non-crystalline In–Ga–Zn oxide with [In]:[Ga]:[Zn] = 1:3:2, Ga atom (bonded to 4 O; 3.69 Å from the defect) at interstitial H (charge +1; as a hydroxyl; nearest metals Zn at 2.2 Å, Zn at 2.4 Å, Ga at 2.4 Å, Zn at 2.5 Å and Zn at 2.5 Å); DFT-r2SCAN (remark: such values missed their lab check; a learned potential made the glass); ⁷¹Ga QCC (C_Q): 16.1 MHz; η_Q: 0.34
the gas-phase reaction Zn(OMe)2 → Zn(OMe) + OMe; CCSD(T)//PBE0-D3(BJ) (remark: not checked against measurements); DH_298 (bond dissociation enthalpy): 358.7 kJ/mol
gaseous GaFI2⁻, doublet, anion of: fluorodiiodogallium; ωB97X-D3(BJ); Hirshfeld partial charge on gallium: 0.12 e; Hirshfeld partial charge on fluorine: -0.39 e; Hirshfeld partial charge on each iodine atom: -0.37 e; Hirshfeld ρ_s(Ga): 0.62; Hirshfeld ρ_s(F): 0.06; Hirshfeld ρ_s per I atom: 0.16
amorphous InGaZnO4, Ga atom (bonded to 4 O; 2.79 Å from the defect) at interstitial H (charge -1; as H on metal; nearest metals Zn at 1.6 Å, Zn at 1.7 Å, Ga at 2.5 Å, Ga at 2.8 Å and In at 3.5 Å); DFT-r2SCAN (remark: not checked against measurements; a learned potential made the glass; usually not the lowest form at this charge; includes a lasting rearrangement of the glass; without the cell's charged background, about 0.2 eV higher per unit of positive charge; with the core hole its sign may differ); initial-state ΔBE(Ga 1s) vs. the Ga mean in the defect-free film: 0.35 eV; initial-state ΔBE(Ga 1s) vs. the same atom without the defect: -0.01 eV
an isolated pair of neutral Pd and Ir atoms, lowest electronic state found, head-on collision, by centre-of-mass energy; scalar-relativistic PBE0 (remark: not checked against measurements); minimum approach distance at an energy of 300 eV: 0.965 Å; minimum approach distance at an energy of 1000 eV: 0.736 Å; minimum approach distance at an energy of 3000 eV: 0.542 Å
gas-phase reaction AlBr3(CO) → AlBr3 + CO; ωB97M(2)//PBE0-D3(BJ) (remark: this method missed its lab check); DH_298 (bond dissociation enthalpy): 44.5 kJ/mol
zinc-blende AlP, F replacing P (F_P), defect charge +2, F in a relaxed off-site position, scattering by free carriers excluded, 1e20 defects per cm³; PBEsol (partly with r2SCAN force constants) + T-matrix and Boltzmann transport (remark: the same calculation in r2SCAN missed its lab check on dopants that give free carriers); ⟨τ_ph-def⁻¹⟩ at 1 THz (mass difference only): 0.0081 ns⁻¹; ⟨τ_ph-def⁻¹⟩ at 1.5 THz (mass difference only): 0.044 ns⁻¹; ⟨τ_ph-def⁻¹⟩ at 2 THz (mass difference only): 0.16 ns⁻¹; ⟨τ_ph-def⁻¹⟩ at 3 THz (mass difference only): 1.4 ns⁻¹; ⟨τ_ph-def⁻¹⟩ at 4 THz (mass difference only): 6.5 ns⁻¹; ⟨τ_ph-def⁻¹⟩ at 6 THz (mass difference only): 12 ns⁻¹
La3Sn4 (space group Cmcm), r2SCAN-relaxed structure, a < b < c; HSE06 + Boltzmann transport with a constant relaxation time (remark: the same calculation in r2SCAN missed its lab check on Hall coefficients for a constant mean free path); low-field ordinary Hall constant at 295 K for a field applied along the a direction (positive if hole-like): 11.0 ×10⁻¹⁰ m³/C; normal Hall coefficient at 295 K (low field along b, negative for n-type conduction): 15.9 ×10⁻¹⁰ m³/C; low-field ordinary Hall coefficient R_H at 295 K for B ∥ c: 17.9 ×10⁻¹⁰ m³/C; ordinary ⟨R_H⟩ (295 K, B → 0, orientation average): 14.9 ×10⁻¹⁰ m³/C
Si-N bond breaking by H2O (H3PO4-assisted, aqueous, Si3N4 cluster model Si(NH2)(OH)2-N(SiH3)2), 3 additional explicit H₂O, etchant at 1 mol L⁻¹, associative reaction path; r2SCAN-D4/SMD//B3LYP-D4 (remark: this method missed its lab check; in ωB97M-V/SMD it lies below a neighboring minimum, so is no barrier from that side); ΔG‡(TS2, H transfer) measured from the separated reactants at 25 °C: -6.0 kJ/mol
gas-phase reaction NbF2 → NbF + F; r2SCAN-D4//PBE0-D3(BJ) (remark: not checked against measurements); DH_298 (bond dissociation enthalpy): 639.7 kJ/mol
aqueous cleavage of the Si-F bond of Si(OSiH3)3-F (a cluster model of fluorinated SiO2) by water (helped by NH4⁺), extra explicit waters: 3, etchant: 1 M, mechanism: associative, path: alternative to the lowest found; PBE0-D3(BJ)/SMD//B3LYP-D4 (remark: this method missed its lab check); largest free energy barrier at 25 °C measured from the reactants or any preceding minimum: 88.1 kJ/mol
Si-H scission by H2O (aq., Si(GeH3)2(OH)-H cluster for SiGe), associative route in pure H₂O, 3 explicit waters in addition to the reactants; ωB97M-V/C-PCM//B3LYP-D4 (remark: this method missed its lab check; in ωB97M-V/SMD it lies below a neighboring minimum, so is no barrier from that side); ΔG(separated reactants → TS1) for Si-O formation with 2 H transfers at 25 °C: 89.9 kJ/mol